Computed values

FeLiSnTa in F-43m by PBEsol+DMFT → computed band gap 0.90 eV
Ga2Pt4VZr in P-3m1, 2 + 2 superlattice by HSE03 → computed band gap 0.00 eV
Cd2Cs2LaS6Sc in C2/m, 1 + 1 superlattice by DFT-LDA → computed band gap 2.12 eV
Ni6SbSn in Fm-3m, 1 + 1 superlattice by GGA-PBEsol → computed band gap 0.00 eV